Fe₃PtNi₁₂ intermetallic [P4/mmm, tetragonal] by PET-OMat-S (machine-learned potential) (remark: without LO-TO splitting) → top zone-centre optical mode 277 cm⁻¹
MgIn₂ intermetallic [I4/mmm, tetragonal], uniaxial strain ∥ [110]: +4.5%, transverse dimensions constant by PBEsol (remark: without LO-TO splitting) → top zone-centre optical mode 168 cm⁻¹
Ca₂TeCl₂ [P3̄m1, trigonal] by LDA (remark: without LO-TO splitting) → top zone-centre optical mode 230 cm⁻¹
copper niobium oxide (CuNbO₃) [R3̄, rhombohedral] by PET-OMat-S (machine-learned potential) (remark: without LO-TO splitting) → top zone-centre optical mode 644 cm⁻¹
Ga₄Al₄Sb₅As₃ [P3m1, trigonal] by PET-OMat-S (machine-learned potential) (remark: without LO-TO splitting) → top zone-centre optical mode 339 cm⁻¹
MnCo₄MgAl₂ intermetallic [Pmmm, orthorhombic] by PBEsol (remark: without LO-TO splitting) → top zone-centre optical mode 413 cm⁻¹
Nb₂Pd₇ intermetallic [C2/m, monoclinic] by PET-OMat-S (machine-learned potential) (remark: without LO-TO splitting) → top zone-centre optical mode 347 cm⁻¹
Mg3Cd2ZnS6 [P3m1] by PBEsol (remark: without LO-TO splitting) → top zone-centre optical mode 389 cm⁻¹